Calculated properties

Task: estimate the rev-vdW-DF2 result for Mo(NMe2)4 adsorbed on bare Ru(0001) (coverage 0.99 per nm², intact).
Answer: min. d(Mo–Ru), adsorbate Mo to surface Ru 2.59 Å